Calculated properties

tetragonal Al₃AuRu₂ (space group P4/mmm), (110)-oriented surface, thickness t = 8.7 Å by SevenNet-0 (machine-learned potential) -> surface energy 1.44 J/m²
trigonal BiNa₃ (space group P3̄c1), (101̄1)-oriented surface, thickness t = 10.3 Å by vdW-DF2 (remark: doubtful: it includes the strain energy of another functional's geometry) -> surface energy 0.40 J/m²
cubic Cr₄S₈Sn (space group F4̄3m), (001)-oriented surface, thickness t = 15.0 Å by DFT-r2SCAN -> surface energy 0.35 J/m²
cubic PtScSn (space group F4̄3m), (110)-oriented surface, thickness t = 6.7 Å by DFT-r2SCAN -> surface energy 1.39 J/m²
Pt8Ni (space group I4/mmm), (100) surface, 4.1 Å film by DFT-HSE06 (remark: doubtful: it includes the strain energy of another functional's geometry) -> surface energy 2.00 J/m²
tetragonal GeLaPd₂Sb (space group P4/nmm), (110)-oriented surface, thickness t = 8.9 Å by PET-OMat-S (machine-learned potential) -> surface energy 0.87 J/m²
tetragonal CHf₄N (space group I4₁md), (110)-oriented surface, thickness t = 10.7 Å by DFT-PBEsol -> surface energy 2.79 J/m²
orthorhombic IrV₅ (space group Cmmm), (010)-oriented surface, thickness t = 18.7 Å by DFT-r2SCAN -> surface energy 3.30 J/m²
monoclinic CoPS (space group P2₁/c), (110)-oriented surface, thickness t = 11.3 Å by DFT-PBEsol -> surface energy 1.89 J/m²
rhombohedral AsBa₂Pt₆Si (space group R3̄m), (112̄0)-oriented surface, thickness t = 10.0 Å by DFT-PBEsol -> surface energy 0.99 J/m²
monoclinic Ga₅Mg (space group C2/m), (110)-oriented surface, thickness t = 14.7 Å by DFT-r2SCAN (remark: doubtful: it includes the strain energy of another functional's geometry) -> surface energy 0.49 J/m²
monoclinic Ba₂Br₂CN₂ (space group C2/m), (010)-oriented surface, thickness t = 9.2 Å by HSEsol (remark: doubtful: it includes the strain energy of another functional's geometry) -> surface energy 0.33 J/m²